## Ge2WCrTe6, nanosheet
PBEsol results
lattice parameter along the a axis: 6.788 angstrom
average distance from each atom to its closest neighbor: 2.598 angstrom
z_max − z_min of the atomic positions: 3.430 angstrom
minimum first-shell distance around W: 2.748 angstrom
longest W–neighbour distance in the first coordination sphere: 2.748 angstrom

## TiMnCl6, nanosheet, both in-plane lattice constants changed by +2.4%
r2SCAN results
ionisation energy: 6.88 eV

## YLaO3 in P3m1, trigonal, under biaxial strain of +0.75% in the (10-10) plane
HSE06@PBE results
computed direct gap Eg,dir: 6.262 eV

## NbTaNa2O6 in P4/mmm, tetragonal
MACE-MPA-0+D3(BJ) (machine-learned potential) results
c44: 71.32 GPa
νH: 0.272
vL (polycrystal): 7.664 km s⁻¹
polycrystalline shear wave velocity: 4.286 km s⁻¹
Debye temperature from elastic constants: 611.0 K

## KHSO4 in P21/c, monoclinic
HSE06@PBE results
computed VBM–CBM gap: 7.54 eV

## InScN2 in P4/mmm, tetragonal
PBE0+D3(BJ)-ATM results
computed VBM–CBM gap: 2.06 eV

## IrLaP in I41md, tetragonal, -2.25% (110) biaxial strain, out-of-plane dimension fixed
optB88-vdW results
computed VBM–CBM gap: 0.00 eV
measured: unstrained IrLaP (I41md): band gap 0 eV (a metal, no gap)

## NiCuCa2O6 in P4/mmm, tetragonal
PET-OMat-S (machine-learned potential) results
volume: 11.1 Å3/atom

## CuAgIrCo in P3m1, trigonal
MACE-MPA-0 (machine-learned potential) results
formation enthalpy: 0.20 eV/atom

## Bi2AlIn in P3m1, trigonal
PBEsol results
volume: 34.9 Å3/atom

## Hf2SrBaO6 in Imm2, orthorhombic, under an applied pressure of 20 GPa
r2SCAN results
average electronic part of the relative permittivity: 4.278
zero-frequency electronic refractive index (directional average): 2.068

## SrZn2N2 in P2/m, +0.8% uniaxial strain along [100]
optB88-vdW results
volume: 15.1 Å3/atom

## GeSi4C5 in I-4m2, tetragonal
r2SCAN results
volume: 10.7 Å3/atom

## WSi3C4 in P3m1, trigonal
GFN1-xTB (tight binding) results
volume: 11.9 Å3/atom

## B27-TiB, +2% (001) biaxial strain, out-of-plane dimension fixed
PBEsol results
average distance from each atom to its closest neighbor: 2.094 angstrom
minimum first-shell distance around Ti: 2.355 angstrom
longest Ti–neighbour distance in the first coordination sphere: 2.534 angstrom

## Ta2O5 in Cmmm, +2% biaxial strain in the (100) plane
GW (G0W0@PBE) results
computed VBM–CBM gap: 3.34 eV
measured: unstrained Ta2O5 (phase not stated): band gap 4.2 eV (300 K)

## SnMoSe2S2 in P3m1
PBE+D3(BJ) results
volume: 20.8 Å3/atom

## AlB2N3 in C2/m, monoclinic
rev-vdW-DF2 results
computed direct gap Eg,dir: 2.976 eV

## chalcopyrite AlCuSe2 in I-42d, tetragonal, +3% (001) biaxial strain, out-of-plane dimension fixed
r2SCAN results
computed direct gap Eg,dir: 1.179 eV
measured: unstrained AlCuSe2 (chalcopyrite, I-42d): band gap 2.67 eV

## TaAgO3 in R-3c, rhombohedral, uniaxially strained by +4.5% along [1-100]
r²SCAN+rVV10 results
me*: 0.47 m_e

## Ba2Sb2O5 in P21/c, monoclinic
PBE results
me*: 0.57 m_e

## Mg2GeSiN4 in Pc, monoclinic, uniaxially strained by -1.5% along [010]
PBE results
directionally averaged hole effective mass (harmonic mean): 1.721 m_e
E_strained − E_unstrained: 1.827 meV atom⁻¹
uniaxial tensile stress (negative in compression): -3.287 GPa

## Pt3Pd in Pmmm, orthorhombic
PET-OMat-S (machine-learned potential) results
remark: without LO-TO splitting
highest Γ-point phonon frequency: 192 cm⁻¹

## GaBaGeH in P3m1, trigonal, under biaxial strain of +3% in the (11-20) plane
PET-OMat-S (machine-learned potential) results
softest optical mode frequency at q = 0 (negative if unstable): 86.53 cm⁻¹